| Crystal | Space group | Case | Functional | Calculated electronic band gap [eV] |
|---|---|---|---|---|
| GaAl<sub>4</sub>P<sub>4</sub>As | #82 | - | hybrid DFT (HSE06) | 2.25 |
| ZrNbW<sub>4</sub>Cr<sub>2</sub>N<sub>4</sub> | #107 | under uniaxial strain of -1.2% in the [001] direction | PBEsol+DMFT | 0.00 |
| Pb2W2S3Se5 | P3m1 | - | DFT (LDA) | 0.00 |
| ordered Zn<sub>0.375</sub>Hg<sub>0.625</sub>S | #6 | - | hybrid DFT (HSE06) | 1.21 |